We ran r2SCAN+rVV10 on a vacuum-separated HfO2 (101) slab containing 5 cation planes and constructed from the tetragonal structure (space group P42/nmc) (planes indexed in a 3.6 Å × 3.6 Å × 5.2 Å cell, 3 O → 2 N exchanges at a coverage of 1 per 45 Å² cell on each face) (remark: not checked against measurements; it may have no barrier to the lower form; only metastable) and found that its average bond length of 4-fold coordinated surface O is 2.17 Å and its average q_Bader of surface O bound to 4 cations is -1.34 e.

We ran r2SCAN+rVV10 on a free-standing (111) film of 5 cation layers cut from polar orthorhombic (Pca21) Hf0.5Zr0.5O2 (polar axis c, Hf and Zr in alternate planes, with 1 × (Cl⁻ added on the positive face and H⁺ added on the negative face) per 45 Å² cell) (remark: not checked against measurements) and found that its average bond length of 4-fold coordinated O at the positive polar surface is 2.18 Å and its mean Bader charge of 4-coordinate oxygen at the positively polarised face is -1.34 e.

When a free-standing (111) film of 5 cation layers cut from monoclinic (P21/c) ZrO2 (with 2 × (O replaced by 2 F) on each face per 49 Å² cell) is calculated with r2SCAN+rVV10 (remark: not checked against measurements), the average bond length of 4-fold coordinated surface O is 2.20 Å and the average q_Bader of surface O bound to 4 cations is -1.35 e.

When the 11-cation-layer free-standing (210) slab of NaCl-type MgO (Fm-3m) (uncovered surfaces) is calculated with r2SCAN+rVV10 (remark: not checked against measurements), the average bond length of 4-fold coordinated surface O is 2.06 Å, the average q_Bader of surface O bound to 4 cations is -1.66 e, the average bond length of 5-fold coordinated surface O is 2.04 Å and the average q_Bader of surface O bound to 5 cations is -1.66 e.